DFT results

crystal; space group; system; method; remark; result; expt.
Y2ScAlN4; R3m; neutral N vacancy (site 1 of 8), 48-atom cell; GGA-PBE; -; "mean radial displacement of the defect's first coordination shell (positive outward) 0.067 Å; max. displacement of host atoms 0.068 Å"; -
Li2LuBiS4; C2/m; -; PW91; -; electron effective mass 0.38 m_e; -
CuInSTe; #160; -; PET-OMAD-S (machine-learned potential); -; heat of formation -0.27 eV/atom; -
hcp copper(0001) surface; -; 4.1 Å thick; WC; doubtful: it includes the strain energy of another functional's geometry; specific surface energy 1.53 J/m²; Cu (Fm-3m): mean surface energy 1.67 J/m²
rock-salt hafnium nitride(001) surface; #225; 6.8 Å thick; PET-OMat-S (machine-learned potential); -; specific surface energy 1.10 J/m²; -
TiTaC2; #166; neutral N_i, 28 atoms per supercell; GGA-PBEsol; -; DOS near E_F (about ±0.4 eV) 0.278 states/eV per atom; -
SnGeS2Se2; #11; -; HSE06; -; computed VBM–CBM gap 1.00 eV; -
Au3AgIn; P3m1; (11-20) surface, 6.9 Å film; GGA-PBE; -; DOS near E_F (about ±0.2 eV) 0.409 states/eV per atom; -
Si4Ge2As3P3; -; two-dimensional crystal; GGA-PBE; -; "average distance from each atom to its closest neighbor 2.347 Å; z_max − z_min of the atomic positions 4.867 Å; a-axis lattice constant 3.658 Å; b 21.30 Å; Ge–neighbour distance averaged over the 4 closest atoms 2.403 Å; Si–neighbour distance averaged over the 4 closest atoms 2.373 Å"; -
NiAs-type titanium monosulfide(10-10) surface; -; 8.3 Å thick; GGA-PBE; doubtful: it includes the strain energy of another functional's geometry; specific surface energy 1.13 J/m²; -
InAlGaAs3(110) surface; #20; 11.0 Å thick; GGA-PBEsol; -; electron affinity 4.23 eV; -
Zr2NbMoN4; #25; -; GGA-PBE; -; DOS near E_F (about ±0.4 eV) 0.383 states/eV per atom; -